Computed values

Crystal & Symmetry & Method & ΔEf [eV atom⁻¹] \\
\hline
CuNb3TiGe & C2, No. 5 & DFT-PBEsol & -0.27 \\
Pd4Ca3NaN4 & P4/mmm, No. 123 & r2SCAN+rVV10 & -0.45 \\